DFT results

| Formula | Symmetry | System | Theory | Remark | Result | lab value |
|---|---|---|---|---|---|---|
| ordered Mg0.25Zn0.75Se | P-43m | - | vdW-DF3-opt2 | - | elastic constant C44 32.13 GPa; Poisson's ratio (Hill average) 0.323; longitudinal speed of sound in a polycrystal 4.338 km/s; transverse speed of sound in a polycrystal 2.220 km/s; elastic Debye temperature 257.8 K | - |
| SnGeSi4 | P3m1 | - | PET-OMat-S (machine-learned potential) | - | elastic constant C44 40.39 GPa; Poisson's ratio (Hill average) 0.229; Vickers hardness (empirical estimate) 6.840 GPa; longitudinal speed of sound in a polycrystal 5.974 km/s; transverse speed of sound in a polycrystal 3.541 km/s; elastic Debye temperature 409.0 K | - |
| MgNi | P4/mmm | - | DFT (PBEsol) | - | density of states within about 0.2 eV of the Fermi level 0.521 states/eV per atom; elastic constant C11 98.39 GPa; elastic constant C12 110.8 GPa; elastic constant C13 86.10 GPa; elastic constant C33 127.2 GPa; elastic constant C44 74.25 GPa | - |
| ScIr2Al3 | P6/mmm | - | DFT-LDA | - | density of states within about 0.2 eV of the Fermi level 0.619 states/eV per atom | - |
| Na5Ga2 | R-3m | on the lattice of Na5Sn2 | hybrid DFT (HSE06) | - | density of states within about 0.2 eV of the Fermi level 0.427 states/eV per atom | - |
| HfCuZn | P-6m2 | - | DFT (r2SCAN) | - | resistivity times mean free path, ρλ (in the basal plane) 11.85 10⁻¹⁶ Ω m²; resistivity times mean free path, ρλ (along c) 5.456 10⁻¹⁶ Ω m² | - |
| Rb2Pt3Te4 | Fmmm | - | DFT (PBEsol) | - | lowest optical phonon at the zone centre (negative if imaginary) 37.71 cm⁻¹ | - |
| Nb3TiRh2 | P4mm | on the lattice of Hf3TiRh2 | DFT (r2SCAN) | - | density of states within about 0.2 eV of the Fermi level 1.115 states/eV per atom | - |
| BaO | P6_3mc | - | hybrid DFT (HSE06) | doubtful: it includes the strain energy of another functional's geometry | energy of formation -2.48 eV per atom | BaO (Fm-3m): formation enthalpy = -553.5 kJ/mol |
| ordered Sb2S0.5Se0.5Te2 | Pm | - | rVV10 | - | energy of formation -0.16 eV per atom | - |
| KSnS3 | P-1 | -4.5% biaxial strain in the (001) plane | DFT (r2SCAN) | - | longest distance from S to its first shell of neighbours 2.543 Å; strain normal to the (001) plane 4.709 % | - |
| Ag2MgGeSeTe3 | Cm | - | hybrid DFT (HSE06) | - | calculated band gap 0.81 eV | - |
| Zr2PdIn | P4/mmm | - | DFT-LDA | - | energy of formation -0.55 eV per atom | - |
| InN | P-6m2 | - | DFT (PBEsol) | - | lowest optical phonon at the zone centre (negative if imaginary) 203.0 cm⁻¹ | - |
| InAl5P6 | C222 | - | DFT (PBEsol) | - | longitudinal speed of sound in a polycrystal 7.032 km/s; transverse speed of sound in a polycrystal 3.886 km/s; elastic Debye temperature 465.9 K | - |
| CaS2 | C2/c | - | DFT-LDA | without LO-TO splitting | top optical phonon 412 cm⁻¹ | - |